Hf2NbGa, (110) film, about 7 Å thick, with Zn for the outermost Ga | r2SCAN | work function φ: 4.3 eV
MnPdNi4 (P-1) | BEEF-vdW | magnetic moment per atom: 1.0 Bohr magnetons per atom
CaRh3O4 (Pm-3n), N substituting for O, 1 in 16 | HSE06 | electronic density of states near the Fermi level (within about 0.4 eV): 0.381 states/eV per atom
VWTaC3 (P3m1), (11-20) surface, 4.6 Å film | HSE06 (remark: doubtful: it includes the strain energy of another functional's geometry) | specific surface energy: 3.1 J m-2
barium iridium nickel arsenide (BaIrNiAs2) (I-4m2), (100) surface, 6.0 Å film | rev-vdW-DF2 | electronic density of states near the Fermi level (within about 0.2 eV): 0.344 states/eV per atom
lanthanum yttrium gold silicide (LaYAuSi3) (Fmmm), Cd on the Au site, 1 in 4 | rMS-RPBEl (remark: doubtful: it includes the strain energy of another functional's geometry) | substitution energy E_sub: 1.9 eV
CaSnO3 (calcium tin oxide) (P21/c), neutral Sn self-interstitial, 40-atom cell | DD-r2SCANH | calculated E_LUMO − E_HOMO: 2.723 eV
Ba7Tl12Zn2S14 (P1), far pair | rVV10 | calculated largest Eg near the Fermi energy: 1.235 eV | calculated E_LUMO − E_HOMO: 1.235 eV
Ti-Fe-Co-Ir compound Ti6Fe2Co3Ir (I4mm) | r2SCAN+rVV10 (remark: doubtful) | calculated bandgap: 0.0 eV
B19 AuTi (Pmma), Hf on the Ti site, 1 in 16 | PBEsol | electronic density of states near the Fermi level (within about 0.4 eV): 1.055 states/eV per atom | electron spin polarization in an energy window around EF: 8.78 % | M_tot per cell: 8.477 Bohr magnetons | max. atomic spin moment ms: 0.566 Bohr magnetons
Rb2HgSnTe4 (I-42m), Ca substituting for Rb, 1 in 8 | PBEsol (remark: doubtful) | substitution energy E_sub: -0.6 eV
TaTi5In2 (I4/mmm) | HISS | electronic density of states near the Fermi level (within about 0.4 eV): 0.654 states/eV per atom | ΔH_mix relative to Ti3In (P4/mmm) and Ta3In (P4/mmm): -30.39 meV atom⁻¹